Simulation summary

Compound & Symmetry & Theory & Refractive index at 589 nm (across c) & Refractive index at 589 nm (along c) \\
\hline
La2Hf2O5Te2 & I4/mmm & r2SCAN+rVV10 shifted to the HSE06 gap & 2.81 & 2.62 \\